DFT results

Compound & Symmetry & System & Theory & Remark & Result \\
\hline
In2/Al(111) & - & lowest form found, unreacted with the surface & RPBE & the same calculation in r2SCAN+rVV10 missed its lab check & binding energy per atom relative to isolated adatoms (positive = bound) 0.05 eV; energy cost of splitting off one atom as an isolated adatom 0.10 eV; per-atom atomisation energy of the adsorbed cluster into gas-phase atoms, leaving the clean slab 1.97 eV \\
the aqueous cleavage of the Zr-O bond of Zr(OH)2F-OZr(OH)3 (a cluster model of ZrO2) by water & - & 3 further explicit waters, in pure water, hydrolysis & r2SCAN-D4/SMD//B3LYP-D4 & this method missed its lab check; the change with temperature is unreliable; the metal has fewer neighbors than in many solids, so may react far more easily than its film; the metal may hold too few waters; ωB97M-V's barriers on metals are below measured ones; forms with a further bridge, which can be much lower, were left out & log10 k (Eyring, per bond, k in s⁻¹, 80 °C, pure water) 5.5; log10 k (Eyring, per bond, k in s⁻¹, 160 °C, pure water) 6.7 \\
2×1-reconstructed Si(001), otherwise H-terminated & - & reaction SiHCl3(g) → SiHCl2* + Cl* (dissociative adsorption; SiHCl2 goes to the Sn atom and Cl to the Si atom) at the two atoms of one dimer (bare Si and bare Sn), 2.36 nm² cell & transition-state theory on HSE06-D3(BJ)//r2SCAN+rVV10 & r2SCAN+rVV10 missed its lab check on barriers & lg(r/s⁻¹) per free surface site, gas → TS, 1 Torr, 400 °C 0.9; lg(r/s⁻¹) per free surface site, gas → TS, 1 Torr, 600 °C 1.0; lg(r/s⁻¹) per free surface site, gas → TS, 1 Torr, 800 °C 1.1; lg(r/s⁻¹) per free surface site, gas → TS, 1 Torr, 1000 °C 1.2; log10 of the rate constant in s⁻¹ from the adsorbed state at 400 °C 8.2; log10 of the rate constant in s⁻¹ from the adsorbed state at 600 °C 9.0 \\
oxygen vacancy in amorphous indium–gallium oxide (In:Ga atomic ratio 1:1) & - & 180-atom sample no. 5 & HISS & a learned potential made the glass; not checked against measurements & long-range diffusion barrier relative to the most stable site, q = +2 0.96 eV \\
gas-phase reaction e + ZrF4(C2H4) → ZrF3(C2H4) + F⁺ + 2e & - & - & PBE0-D3(BJ)//ωB97X-D3(BJ) & not checked against measurements & 0 K thermochemical threshold energy 23.14 eV \\
Si0.5Ge0.5(001)/SiO2 interface with Si0.5Ge0.5 pseudomorphically strained to Si & - & Si dangling bond (backed by two Si and one Ge, a model of the Pb1 centre) near the interface, 1.0 Å into the Si0.5Ge0.5 from interface 1, total charge +1, reaction: Si-H + H on an anion → bare Si + H2 & hybrid DFT (HSE06) & one path at one site in one model; the reactants have a lower arrangement; this method missed its lab check & forward activation energy 0.31 eV \\
amorphous Ga-Zn-O with Ga:Zn = 1:5 & - & O atom (neighbours Zn at 1.83 Å (which has 3 O), Zn at 1.89 Å (5 O), Zn at 1.94 Å (4 O); 3.22 Å from the defect) at an O vacancy (charge +2; the missing O was bonded to 4 Zn; nearest metals Zn at 2.3 Å, Zn at 2.7 Å, Zn at 2.8 Å, Zn at 3.4 Å and Zn at 3.7 Å) & HSE06 ΔSCF on r2SCAN geometries & not checked against measurements; a learned potential made the glass; without the cell's charged background, about 0.2 eV higher per unit of positive charge & ΔBE(O 1s) relative to the O mean in the defect-free film -0.92 eV \\
amorphous indium gallium zinc oxide with an atomic ratio of In:Ga:Zn = 1:1:2 & - & In atom (with a share of the trapped electrons; neighbours O at 2.13, 2.13 and 2.26 Å; nearest metal Zn at 2.71 Å; 2.75 Å from the defect) at interstitial H (charge -1; as a hydroxyl; nearest metals In at 2.5 Å, In at 2.6 Å, In at 2.8 Å, Zn at 2.8 Å and Ga at 3.0 Å) & DFT (r2SCAN) & a learned potential made the glass; metals trap two of the electrons, and in HSE06 such forms are almost never as stable as charge +1; includes a lasting rearrangement of the glass & Δns in the atomic sphere relative to the same atom without the defect 0.21 \\
single Pt atom on freestanding 1T-TiS2 monolayer with one S vacancy in the top S layer & - & where it lands from below & r2SCAN+rVV10 & this method missed its lab check & height relative to the layer mid-plane (negative below) -1.39 Å \\
8-formula-unit anatase TiO2 cell containing 2 La_Ti and 2 F_O & - & lowest arrangement found, stress-free, space group P-1, the ideal anatase cell's axes a ≤ b & DFT (LDA) & not checked against measurements; the anatase cell is partly reconstructed & lattice parameter along the a axis 3.695 Å; lattice parameter b 3.757 Å; unit cell parameter c 10.891 Å; Vf.u. 37.42 Å3; maximum deviation from 90° of the angles between lattice vectors 7.9 degrees \\
HF-mediated Si–N bond breaking with H3O⁺ participation in the SiF3-NHSiH3 cluster model of SiN_x in aqueous media & - & 3 further explicit waters, etchant at 1 mol/L, its parts already together, associative path & r2SCAN-D4/SMD//B3LYP-D4 & this method missed its lab check; the vibrations don't confirm a saddle & Gibbs free energy of the first transition state (Si-F bond formation and H transfer) relative to the separated reactants at 25 °C 31.7 kJ/mol \\
OH-terminated amorphous Al2O3 (7.2 OH nm⁻²) & - & reaction [C3H4F3S]* + MoO2Cl2 → Cl* + [C3H4F3S]MoO2Cl at a full inhibitor layer of CF3C2H4SH (bound by CF3C2H4SH + OH* → C3H4SF3* + H2O; 2.7 per nm²), less one molecule per cell,, 1.11 nm² cell, gas at 10 Pa & transition-state theory on optB88-vdW//r2SCAN+rVV10 & not checked against measurements; an unconfirmed saddle; one patch of a glass that a learned potential made; other bonds change too; the slab has a lower form; with estimated vibrations & activation energy of the reaction from the adsorbed state, from the local Arrhenius slope at 400 °C 0.34 eV; log10 of the rate constant from the adsorbed state in s⁻¹ at 400 °C 10.7; log10 γ (γ = reaction probability per collision) at 400 °C 0.0 \\
aqueous cleavage of the Si-Si bond of SiH-Si at a corner of a ten-atom cage cut from silicon and capped with H, as on a (111) face (a cluster model of silicon) by F⁻ & - & 3 further explicit waters, etchant at 1 mol/L, associative path & ωB97M-V/C-PCM//B3LYP-D4 & this method missed its lab check; the change with temperature is unreliable & common logarithm of the transition-state theory (TST) rate per bond per second in 1 molar etchant at 80 °C -3.3 \\
gaseous TaO(OMe)2 & - & name: dimethoxooxotantalum & ωB97M-V//ωB97X-D3(BJ) & - & Ta 5d weight in the excess-electron MO of the relaxed anion 51 %; Ta 6s weight in the excess-electron MO of the relaxed anion 44 %; √⟨r²⟩ of the excess-electron orbital at the anion's equilibrium structure 1.9 Å \\
formation of rearranged FeI2(CO)⁺ from FeI2(CO)2 by electron impact in the gas phase (other products: CO + 2e⁻) & - & - & B2GP-PLYP-D3(BJ)//ωB97X-D3(BJ) & not checked against measurements; a ground state's spin is unsure & 0 K thermochemical threshold energy 9.51 eV \\
bare Ru(0001) slab & - & reaction Ru(EtCp)2 → C14H17Ru* + H* (by C-H scission; Ru(EtCp)2 = bis(ethylcyclopentadienyl)ruthenium) at a full inhibitor layer of 1,3-dimethylimidazol-2-ylidene (bound by IMe → C5H7N2* + ½ H2; 3.8 per nm²), 1.57 nm² cell, gas at 10 Pa & transition-state theory on r2SCAN+rVV10 & not checked against measurements; a higher saddle may lie on the way; with estimated vibrations & activation energy of the reaction from the adsorbed state, from the local Arrhenius slope at 250 °C 2.58 eV; log₁₀ of the Arrhenius prefactor for the surface reaction starting from the adsorbed state, in s⁻¹, at 250 °C 12.8; log10 of the rate constant from the adsorbed state in s⁻¹ at 250 °C -12.1; base-10 logarithm of the reverse rate coefficient in s⁻¹ at 250 °C 10.1; log10 γ (γ = reaction probability per collision) at 250 °C -24.2 \\
uncharged aqueous species [Hf(NCS)(OH)3(H2O)2] & - & distorted octahedral, singlet, ligand bound by 1 N; ligand, in any protonation state: thiocyanate & ωB97M-V/SMD//B3LYP-D4 with no outer waters & - & Hf partial atomic charge (IAO) 1.69 e; NCS ligand charge (IAO) -0.67 e; average net charge per OH⁻ ligand from IAO population analysis -0.46 e; average IAO charge per water ligand 0.18 e; q_IAO(most positive H) 0.441 e \\
Y2Ni12P7 & P-6, hexagonal & r2SCAN structure & r2SCAN with spin–orbit coupling & - & vF (Fermi-surface average) 2.11 ×10⁵ m/s \\
Al2O3 on InGaZnO4 (both amorphous) & - & O atom (bonded to 1 Ga at 1.88 Å, 1 Zn at 1.91 Å, 1 Cu at 2.09 Å and 1 In at 2.27 Å; bonded to the added Cu; 3.4 Å into the amorphous InGaZnO4 from the interface) at Cu on Ga's site with added H (charge 0; spin moment 1 μB; 1.6 Å into the amorphous InGaZnO4 from the interface) in a stack & PBEsol ΔSCF on HSE06 geometries & atoms' shifts narrowly missed their lab check; one small model of the interface & oxygen 1s chemical shift excluding final-state screening, referred to the average photoemission line inside the amorphous InGaZnO4 film without the defect -0.30 eV; ΔBE(O 1s), final-state component, w.r.t. avg. BE inside defect-free a-InGaZnO4 0.03 eV \\
formation of neutral [VO(C2O4)(OH)(H2O)2] and H⁺ from the [VO(C2HO4)(OH)(H2O)2]⁺ cation in water & - & ligand, in any protonation state: oxalate & r2SCAN-D4/SMD//B3LYP-D4 with 12 explicit outer waters & the same calculation in ωB97M-V/SMD missed its lab check; the method's mean absolute error on like measurements is 2.6 log units; a species often fell apart among outer waters & pK_a at 25 °C -6.3 \\
F-Si(100) surface (2×1, 1 F on each dimer atom) & - & etch step (*Si)2(*SiF)SnF + HF(g) → (*Si)(*SiF)SnF2 + *SiH (HF breaking the Sn-Si back bond; Sn in place of the reacting Si atom), 1.18 nm² cell & r2SCAN+rVV10 & this method missed its lab check on barriers & E(TS) − E(adsorbed reactants) 1.62 eV; TS energy relative to isolated reactants 0.95 eV; Ea (reverse) 0.95 eV \\
bare TiN(100) & - & H2O adsorbed on a full inhibitor layer of acetylacetone (enol) (bound by Hacac → C5H7O2* + ½ H2; 3.4 per nm²), 1.78 nm² cell & r2SCAN+rVV10 & - & shift in the slab cell's dipole moment caused by adsorption (positive end towards vacuum counted as positive) 0.02 e Å; ΔΦ -0.03 eV; ΔE_ZPE of adsorption 0.12 eV; entropy of adsorption in the harmonic approximation at 250 °C and 1 bar -161 J/(mol K) \\
aqueous oxidation of the Si-Si bond of SiH-Si under the dimer of a nine-atom cage cut from Si(100) and capped with H (a cluster model of silicon) by HO2⁻ & - & 3 further explicit waters, etchant at 1 mol/L, multistep oxidation & ωB97M-V/C-PCM//B3LYP-D4 & this method missed its lab check & ΔG of the reactant complex vs. separated reactants (25 °C) 25.5 kJ/mol; free energy ΔG_int at 25 °C of the reaction intermediate prior to bond scission relative to the free reactants 1.3 kJ/mol; Gibbs free energy of TS2 (Si–O bond formation, Si–Si and O–O bond cleavage) relative to the separated reactants at 25 °C 40.6 kJ/mol; Gibbs free energy change from the separated reactants to the product complex at 25 °C -486.5 kJ/mol \\
amorphous Ga-Zn-O with Ga:Zn = 2:1 & - & Zn atom (neighbours O at 1.93, 1.95, 1.99 and 2.01 Å; nearest metal Zn at 2.86 Å; 4.47 Å from the defect) at an O vacancy holding two H (charge +1; as two H on metals; the missing O was bonded to 2 Ga and 1 Zn; nearest metals Zn at 1.8 Å, Ga at 1.9 Å, Ga at 2.2 Å, Ga at 3.0 Å and Ga at 3.3 Å) & LAK on r2SCAN geometries & a learned potential made the glass; the structure isn't a minimum in HSE06; this form is never the stable one in HSE06 & s-orbital spin population in the atom's PAW sphere -0.001 electrons; p component of the local spin magnetization in the PAW sphere 0.002 electrons; d-orbital spin population in the atom's PAW sphere 0.012 electrons \\
clean CoSi2(111) with the surface stacking sequence Si/Co/Si & - & Cl atom (bonded to Si of the surface) of reacted TaCl5 (split into Cl3Ta (on Co and Si), Cl (on Si) and Cl (on Co and Si)), coverage 0.91 per nm² & r2SCAN ΔSCF on r2SCAN+rVV10 geometries & its lab check passed, but had no case like this; other products may be lower & Cl 2p3/2 core-level binding energy relative to EF (calibrated against one experimental peak) 198.36 eV \\
SiHCl3(a) → SiCl3(a) + H(a) on the Si-terminated (112) face of the tetragonal polymorph of MoSi2 & - & - & r2SCAN+rVV10//rev-vdW-DF2 & the same calculation in rev-vdW-DF2 missed its lab check & activation barrier relative to the adsorbed reactant 0.59 eV; apparent activation energy relative to the gas-phase reactant 0.18 eV \\
reaction IrCp(CO)2* → IrCp(CO)* + CO* on Ir(111) & - & - & optB88-vdW//rev-vdW-DF2 & this method puts whole depositions too far uphill & reaction energy for separately adsorbed reactants and products -0.41 eV \\
reaction NiCp(NO)(g) + 2/3 Si3H8(g) → NiSi2(s) + CpH(g) + 13/6 H2(g) + NO(g) & - & - & r2SCAN+rVV10//rev-vdW-DF2 & this method missed its lab check, putting depositions too far uphill & ΔE_elec of reaction -0.73 eV; thermodynamic driving force as ΔG of reaction at 200 °C, each gas at 1 bar -2.14 eV; thermodynamic driving force as ΔG of reaction at 300 °C, each gas at 1 bar -2.41 eV; thermodynamic driving force as ΔG of reaction at 400 °C, each gas at 1 bar -2.69 eV \\
the aqueous equilibrium [CdCl(H2O)5]⁺ ⇌ [CdCl(OH)(H2O)3] + H2O + H⁺ & - & - & ωB97M-V/SMD//B3LYP-D4 with no outer waters and a literature proton hydration energy & this method missed its lab check; the method's mean absolute error on like measurements is 4.1 log units & pK_a at 25 °C 9.2; standard reaction Gibbs energy at 25 °C 52.6 kJ/mol \\
an isolated pair of neutral Ar and Rb atoms & - & lowest electronic state found, relative to the separate atoms & scalar-relativistic r2SCAN & not checked against measurements & pair potential V(r) at r = 1.1 Å 96.48 eV; pair potential V(r) at r = 1.2 Å 68.86 eV; pair potential V(r) at r = 1.3 Å 50.14 eV; pair potential V(r) at r = 1.4 Å 37.02 eV; pair potential V(r) at r = 1.5 Å 27.17 eV; pair potential V(r) at r = 1.6 Å 19.96 eV \\
CH3N(CH3)CH2CHCH2* on Al-terminated θ-CuAl2(001) & - & - & detailed balance with unit sticking on optB88-vdW//rev-vdW-DF2 & the same calculation in rev-vdW-DF2 missed its lab check on binding energies & log10 of the desorption rate constant in s⁻¹ at 200 °C -1.5; log10 of the desorption rate constant in s⁻¹ at 300 °C 2.1; log10 of the desorption rate constant in s⁻¹ at 400 °C 4.7 \\
WO3 & P21/c, monoclinic & P substituting for O, on the 4e site with 2 W neighbours at a mean 1.97 Å & DFT (r2SCAN) & this charge state isn't settled & shortest P–O bond length, q = +2 1.64 Å; P off-site displacement, q = +2 1.58 Å \\